Computed values

Crystal; Space group; System; Theory; Remark; Result
Al1 C1 Ti2; P63/mmc; O bound to the Ti vacancy, O adjacent to 3 Ti, after one lattice Al hops into the Ti vacancy, counting the cost of creating the vacancy, O2 gas as O source, pure Ti as sink for the removed atom; RPBE on rescaled r2SCAN geometries; not checked against measurements; "solution energy (without zero-point energy) 0.22 eV; solution energy (with zero-point energy from r2SCAN) 0.25 eV"
Cu2O(100) surface bearing 5.6 bridging OH groups per nm², representing the native oxide of copper; -; "reaction Hacac → acac* + H* (by O-H scission; Hacac = acetylacetone (enol)), 10 Pa gas pressure, 1.43 nm² cell"; transition-state theory on HSE06-D3(BJ)//r2SCAN+rVV10; "r2SCAN+rVV10 missed its lab check on sticking probabilities; with estimated vibrations"; log10 of the rate constant of the reaction from the adsorbed state in s⁻¹ (250 °C) 3.1
gas-phase reaction Ru(acac)2(CO)2 → Ru(acac)2(CO) + CO; -; acac: acetylacetonato; a collision-limit estimate on ωB97M(2)//PBE0-D3(BJ); not checked against measurements; "log10 of an upper bound on the high-pressure rate constant in s⁻¹ (200 °C) -1.0; log10 of an upper bound on the high-pressure rate constant in s⁻¹ (300 °C) 2.3; log10 of an upper bound on the high-pressure rate constant in s⁻¹ (400 °C) 4.6"
Al1 Rh1; Pm-3m; substitutional N (N_Al) in the off-centre configuration; RPBE; not checked against measurements; "formation energy relative to that of N's most stable site (extreme Rh-rich limit, where a native defect costs no energy) 0.70 eV; formation energy relative to that of N's most stable site (extreme Al-rich limit, where a native defect costs no energy) 3.72 eV; formation energy relative to that of N's most stable site (chemical potentials midway between their two extremes) 2.21 eV"
I atom transfer from adsorbed SiClI3 to the Si-terminated CoSi2(111) surface, leaving SiClI2*; -; -; RPBE//rev-vdW-DF2; the reactant is unbound in this method, so this means little; activation barrier from the adsorbed reactant 0.50 eV
α-cristobalite SiO2(101) with 4.9 NH2 per nm²; -; "C atom (in C9H24HfN3; bonded to 3 H and N; one of 3 alike) of the adsorbed product of the step N-H* + Hf(NEtMe)4 → N-Hf(NEtMe)3* + HNEtMe, coverage 0.61 per nm²"; r2SCAN on r2SCAN+rVV10 geometries; "one of several forms of this termination; the surface is metastable, as it has a lower form; the product may have lower forms"; "Bader charge of C (ground state) 0.36 e; Bader charge of C (with the core hole, counting its charge) -0.74 e; adsorbate's gain of Bader electrons with the core hole (which overstates the charge transfer) 0.10; range of the initial-state C 1s shifts over the like atoms (highest less lowest) 0.30 eV"
bulk molybdenum; Im-3m; etch reaction Mo(s) + 6 CO(g) → Mo(CO)6(g); rev-vdW-DF2//r2SCAN+rVV10; only r2SCAN+rVV10 has a lab check's verdict; overall reaction energy per atom removed -5.07 eV
wurtzite AlN; P63mc; V_Al-Y_Al pair, net magnetization 2 μB (q = +1), 3 μB (q = 0), metastable geometry for q = 0; HISS; "the same atoms are lower as another defect; a lower electronic state was found; from an extrapolated curve; such barriers missed their lab check, and real ones can be far lower"; classical capture barrier from the configuration-coordinate curves (hole capture at charge 0) 1.50 eV
Au; Fm-3m; V_Au at the maximum of the generalized stacking fault energy curve for 1/6[11-2] slip on (111); PBEsol on r2SCAN geometries; not checked against measurements; "segregation energy (on the site nearest the fault plane, negative if bound) 0.103 eV; segregation energy (on the lowest site near the fault, negative if bound) 0.009 eV"
TaCp(NH)(CO)2 adsorbed on N-terminated ε-TaN(10-11); -; -; RPBE//rev-vdW-DF2; "the same calculation in rev-vdW-DF2 missed its lab check; some starts fell apart, so it may be short-lived"; formation energy (against Ta(s), CH4(g), H2O(g), NH3(g) and H2(g)) 6.86 eV
CH3C(CH3)C(CH3)CH3(ads) → CH3C(CH2)C(CH3)CH3(ads) + H(ads) on the Ru(10-11) surface; -; -; rev-vdW-DF2; this method missed its lab check; "activation barrier from the adsorbed reactant 0.23 eV; energy of the transition state relative to the gas-phase reactant -1.25 eV"
otherwise clean Si(001)-(2×1) surface; -; "reaction Si2H5* → SiH(SiH3)* + H* (decomposition of an adsorbed fragment; the group's H moves to a surface Si atom that is two bonds from its site, and its Si atom bonds to a surface Si atom that is two bonds from its site) at the two atoms of one dimer (Si-Si2H5 and Si-H), 2.36 nm² slab cell"; rev-vdW-DF2//r2SCAN+rVV10; "not checked against measurements; a bare dimer is flat rather than buckled in some state; other bonds change too"; reaction energy -0.33 eV
S1 Zn1; F-43m; antiphase boundary with (110) as its boundary plane, after in-plane rigid-body translation from the ideal structure, hole concentration 10×10²⁰ cm⁻³; PBEsol on r2SCAN geometries; not checked against measurements; fault energy 1983 mJ/m²
amorphous InGaZnO4 of low density (5.53 g/cm³); -; "O atom (bonded to 4 In; 3.79 Å from the defect) at interstitial H (charge +1; as a hydroxyl; nearest metals In at 2.6 Å, Zn at 2.7 Å, In at 2.8 Å, Ga at 3.0 Å and In at 3.1 Å)"; LAK on r2SCAN geometries; "such values missed their lab check; a learned potential made the glass"; quadrupole coupling C_Q of ¹⁷O 1.49 MHz
CH3NH2* → CH3* + NH2* on Cu(111); -; -; r2SCAN+rVV10//rev-vdW-DF2; the same calculation in rev-vdW-DF2 missed its lab check; "activation barrier from the adsorbed reactant 2.30 eV; energy of the transition state relative to the gas-phase reactant 1.30 eV"
single gas-phase pair of neutral P and K atoms; -; lowest electronic state found, unrestricted calculation; scalar-relativistic r2SCAN; -; "expectation value of S² (0.15 Å apart) 2.00; expectation value of S² (0.2 Å apart) 2.00; expectation value of S² (0.25 Å apart) 2.00; expectation value of S² (0.3 Å apart) 2.00; expectation value of S² (0.35 Å apart) 0.00; expectation value of S² (0.4 Å apart) 0.00"
a-In-Ga-O (cation ratio In:Ga = 1:1); -; metal atom (of those within 4 Å) whose 1s level changes most at an O vacancy (charge +2); LAK on r2SCAN geometries; "such values missed their lab check, which had only other elements; a learned potential made the glass; some sites include a lasting rearrangement of the glass"; "size of the quadrupole coupling C_Q of ¹¹⁵In (mean over 10 sites where that is In) 238 MHz; size of the quadrupole coupling C_Q of ¹¹⁵In (lowest of 10 sites where that is In) 96 MHz; size of the quadrupole coupling C_Q of ¹¹⁵In (highest of 10 sites where that is In) 386 MHz; scatter (1σ) of the size of the quadrupole coupling C_Q of ¹¹⁵In (over 10 sites where that is In) 87 MHz; size of the quadrupole coupling C_Q of ¹¹⁵In (mean over the 4 sites where it's bonded to 5 O) 205 MHz; size of the quadrupole coupling C_Q of ¹¹⁵In (mean over the 4 sites where it's bonded to 6 O) 240 MHz"
SOCl2 on an isolated monolayer of MoS2; -; molecularly adsorbed at 0.72 per nm²; r2SCAN+rVV10; -; "net Bader charge on the adsorbate -0.03 e; vacuum level shift on adsorption 0.34 eV"
gaseous AlH2(PH3); -; name: dihydrido(phosphine)aluminium; binary-encounter-Bethe (BEB) theory on Hartree-Fock orbitals with an ωB97M-V threshold; not checked against measurements; "electron-impact ionization rate coefficient (Maxwellian electrons, kT = 2 eV) 1.4e-15 m³/s; electron-impact ionization rate coefficient (Maxwellian electrons, kT = 3 eV) 6.1e-15 m³/s; electron-impact ionization rate coefficient (Maxwellian electrons, kT = 5 eV) 2.5e-14 m³/s; electron-impact ionization rate coefficient (Maxwellian electrons, kT = 10 eV) 9.2e-14 m³/s"
gaseous 1-ethylcyclopentadiene (EtCpH); -; C atom (bonded to 3 C), molecule in isolation; PBEsol ΔSCF on r2SCAN+rVV10 geometries; -; "core-level C 1s binding energy (from the vacuum level, calibrated to one measured line) 290.07 eV; core-level C 1s binding-energy shift (relative to C bonded to 4 H in gaseous CH4) -0.77 eV"
one Ge atom filling a single Al vacancy 4.2 Å beneath the Al/Ni-terminated (110) facet of NiAl; -; -; r2SCAN+rVV10 on rescaled rev-vdW-DF2 geometries; the same calculation in rev-vdW-DF2 missed its lab check on pure metals; substitution energy (Ge taken from solid Ge, Al returned to solid Al) 1.10 eV
single gas-phase pair of neutral Ca and Tl atoms; -; zero of energy at infinitely separated atoms, lowest electronic state obtained; scalar-relativistic PBE0; "not checked against measurements; lacks spin-orbit coupling, which matters here"; "interaction energy (1.6 Å apart) 19.78 eV; interaction energy (1.8 Å apart) 9.871 eV; interaction energy (2 Å apart) 4.819 eV; interaction energy (2.2 Å apart) 2.193 eV; interaction energy (2.4 Å apart) 0.863 eV; interaction energy (2.6 Å apart) 0.230 eV"
TiO2 (anatase, 8 f.u.) with 2 of the Ti sites occupied by Ga and 1 of the O sites vacant; -; space group C2/m, lowest-energy configuration sampled, fully relaxed at zero pressure, a ≤ b in the parent anatase frame, single domain, strain held fixed, 0 K; r2SCAN+rVV10 with PBEsol's Born charges and ε∞; "this method missed its lab check; the anatase cell is probably only metastable"; "lowest principal static permittivity 17.4; middle principal static permittivity 20.8; highest principal static permittivity 25.0"
anatase TiO2; -; point defect Fe_Ti, charge 0, spin 2, about D2d symmetry, nucleus: Fe with 6 O at 1.83 to 1.98 Å, part of the defect and with the most spin; DD-PBE0 on HSE06 geometries; -; net spin on the atom (in its Voronoi cell) 3.453 electrons